formula	system	theory	remark	mean ICOHP per H–O bond, added H with 1 O neighbours [eV]	average H–O ICOBI of added H atoms coordinated to 1 O
rearranged m-HfO₂(001) slab with HF adsorbed on the bare surface at an areal density of 2.8 nm⁻²	cell area 1.05 nm²	r2SCAN+rVV10	a rebuilt layer, which a real surface needn't reach; from a provisional projection	-9.26	0.77
hydroxylated anatase TiO₂(001) with 4.7 terminal OH/nm² after adsorption of 0.8 HF/nm²	cell area 1.28 nm²	r2SCAN+rVV10	a rebuilt layer, which a real surface needn't reach; from a provisional projection	-9.15	0.79